r2SCAN+SOC predicts that LaBiRuAlO6 (No. 146) has an electronic DOS in a window of about ±0.4 eV centered on the Fermi energy of 0.299 states/eV per atom, a highest spin magnetic moment among all atomic sites of 0.737 μB and a max. abs. orbital moment on a single atom of 0.119 μB. SevenNet-0 (machine-learned potential) predicts that Ba3AlO (Pm-3m) has a bulk modulus of 36 GPa.